- Co4CuAgAl2 (Cmmm), +4.5% biaxial strain in the (001) plane: HSE06 (remark: doubtful: the run may have ended in a false, metastable or unconverged electronic or spin state) magnetic moment 1.0 μB/atom
- ordered Cd0.5Hg0.5S (R3m, rhombohedral), at 1.5 GPa: GGA-PBEsol (remark: doubtful: the gap is so narrow that the bands may be crossed or inverted) calculated minimum direct band gap 0.079 eV
- CdIn6W3Zn2 (Fmmm, orthorhombic): GGA-PBEsol electronic density of states near the Fermi level (within about 0.4 eV) 0.296 states/eV per atom, modulus of rigidity (Hill average) 73.65 GPa, isotropic Young's modulus in the Voigt–Reuss–Hill (VRH) scheme 186.2 GPa, Hill-averaged Poisson ratio 0.264, speed of sound (longitudinal, polycrystalline) 4.497 km s⁻¹, polycrystalline transverse sound velocity 2.546 km s⁻¹
- Al2In2N5Sc (R3m, rhombohedral): GGA-PBEsol (remark: without LO-TO splitting) highest phonon wavenumber at q = 0 (without LO–TO splitting) 790 cm⁻¹
- Ag2BaSe4Si (I-42m, tetragonal), +1.5% biaxial strain in the (001) plane: GGA-PBEsol cell volume per atom 25 A^3/atom
- P4ReTaW2 (P-6m2, hexagonal): PBEsol+SOC electronic density of states near the Fermi level (within about 0.2 eV) 0.468 states/eV per atom
- Mg3S4Sn (P4/mmm, tetragonal): LDA electronic density of states near the Fermi level (within about 0.2 eV) 0.026 states/eV per atom
- ordered In0.8Ga0.2P (I-4, tetragonal): MACE-MPA-0 (machine-learned potential) cell volume per atom 25 A^3/atom